We ran PBE+D3(BJ) on substitutional Sb on the S site in PtSSe (#12) (1 in 12) and found that its density of states within about 0.4 eV of the Fermi level is 0.213 states/eV per atom.
When D022 TaPd3 (I4/mmm) is calculated with r2SCAN+rVV10, the density of states within about 0.2 eV of the Fermi level is 0.348 states/eV per atom and the mean Fermi velocity is 5.495 10⁵ m/s.